Simulation summary

## LiPd2 [Fd-3m]
AM05 results
D(E) averaged from about 0.4 eV below to about 0.4 eV above E_F: 0.464 states/eV per atom

## ordered GeSe0.5Te0.5, two-dimensional structure, under +0.75% of biaxial strain in its plane
HSE06 results
conduction band minimum below the vacuum level: 3.45 eV

## InGaAl4Sb6 [Pm]
r2SCAN results
a-axis length: 7.637 Å
b-axis lattice constant: 4.406 Å
lattice parameter c: 10.78 Å

## SnPtS3Te [Cm], neutral tellurium-on-tin antisite defect (site 2 of 2), 24-atom cell
MS-B86bl results
D(E) averaged from about 0.4 eV below to about 0.4 eV above E_F: 0.137 states/eV per atom

## Hf2Pd [Fd-3m], neutral palladium-on-hafnium antisite defect (14-fold site), 24-atom cell, Hf-rich
vdW-DF results
remark: doubtful: it includes the strain energy of another functional's geometry
defect formation energy: 0.41 eV

## CdNb2O6 (cadmium metaniobate) [Amm2]
PET-OMAD-S+D3(BJ) (machine-learned potential) results
atomic volume: 18.9 Å³ per atom

## InB4P5 [Imm2], Si substituting for In, 1 in 5
PET-OMAD-S (machine-learned potential) results
ΔE_sub: -0.61 eV

## (100) Nb2WTiO8 surface [Cmmm], 10.2 Å film
HSE06 results
workfunction: 3.92 eV

## CoPt3 [Pm-3m], titanium substituting for cobalt, 1 in 8
HSE06 results
D(E) averaged from about 0.4 eV below to about 0.4 eV above E_F: 0.553 states/eV per atom
degree of spin polarisation around E_F: 0.04 %
total spin moment per cell: 23.33 Bohr magnetons
largest local magnetic moment (spin contribution): 2.531 Bohr magnetons

## Mg2VO4 [Fd-3m], gallium substituting for magnesium, 1 in 8
optB86b-vdW+U results
D(E) averaged from about 0.4 eV below to about 0.4 eV above E_F: 0.126 states/eV per atom
degree of spin polarisation around E_F: 99.98 %
total spin moment per cell: 4.999 Bohr magnetons
largest local magnetic moment (spin contribution): 1.446 Bohr magnetons

## Nb5Pd2 [I4/mmm]
PBEsol results
bulk elastic modulus: 195 GPa

## Mg2Al3GaO8 [Cm]
EV93 results
average high-frequency dielectric constant: 3.140
static refractive index n(0) averaged over directions: 1.772

## (101) MgHf4In5 surface [P4/mmm], 6.1 Å film
r2SCAN results
surface energy per unit area: 1.46 J m-2

## Fr4ZnP2 [R-3m], neutral missing zinc atom, 28-atom cell
DD-RSH-CAM results
total spin moment per cell: 2 Bohr magnetons

## CdSn7O8 [Pmm2], two-dimensional structure, 1 layer
HSE06 results
theoretical minimum direct energy gap: 2.308 eV

## TaSe2H [R3m], neutral missing hydrogen atom, 28-atom cell
HSE06+D3(BJ) results
theoretical largest E_g near the Fermi energy: 0.772 eV
theoretical HOMO-LUMO gap: 0.284 eV
total spin moment per cell: 1 Bohr magnetons
largest local magnetic moment (spin contribution): 0.207 Bohr magnetons

## YScAgCu [F-43m], (110) surface, 4.8 Å film
HSE06 results
workfunction: 3.31 eV

## β-SeO2 [Pmc21], H substituting for O (site 3 of 3), 1 in 16
HISS results
theoretical HOMO-LUMO gap: 2.182 eV
total spin moment per cell: 1 Bohr magnetons
largest local magnetic moment (spin contribution): 0.201 Bohr magnetons

## Ti3MoCo2 [Cmmm]
EAM (force field) results
elastic Debye temperature θ_D: 351.5 K

## (101) Sc8InS4 surface [I4/m], 6.9 Å film
PET-OMat-S (machine-learned potential) results
surface energy per unit area: 1.10 J m-2

## RbO8 [P4/mmm], neutral interstitial lithium, 36-atom cell, Rb-rich
optB88-vdW results
remark: doubtful: it includes the strain energy of another functional's geometry
defect formation energy: -2.38 eV

## famatinite Cu3SbS4, silver substituting for antimony, 1 in 4
r2SCAN results
D(E) averaged from about 0.4 eV below to about 0.4 eV above E_F: 0.425 states/eV per atom

## Mg2Si (magnesium silicide) [P-62m], neutral silicon self-interstitial, 54-atom cell
r2SCAN results
largest displacement magnitude among host-lattice atoms: 1.785 Å

## La3BiIn4O12 [Pm]
HSE06 results
theoretical E_g: 4.22 eV

## Sc2Pd2Ga [Immm]
PBEsol results
formation energy: -0.84 eV atom⁻¹

## Hf2ZrS3Se3 [P31m], two-dimensional structure, 2 layers
HSE06+D3 results
average nearest-neighbour interatomic distance: 2.580 Å
height difference Δz between the highest and lowest atoms: 9.223 Å
average interlayer spacing: 6.231 Å

## TaSeTe [P3m1]
HSE06+D3(BJ) results
D(E) averaged from about 0.2 eV below to about 0.2 eV above E_F: 0.519 states/eV per atom
average v_F: 5.650 10⁵ m/s

## TaNbFe6 [P4/mmm]
OFR2 results
total magnetic moment per atom: 0.75 Bohr magnetons per atom

## BaIr2Sn2, (010) slab, about 12 Å thick (on the ordered crystal's own axes)
HSE06 results
workfunction: 3.77 eV

## Sr2AlGeAs [P21/m]
PET-OMAD-S (machine-learned potential) results
atomic volume: 28.7 Å³ per atom

## (101) Nb5Cr4Fe surface [P4/mmm], 6.0 Å film
HSE06 results
theoretical E_g: 0.00 eV

## HfNb2WC3 [R3m]
r2SCAN results
a-axis length: 3.148 Å
lattice parameter c: 30.52 Å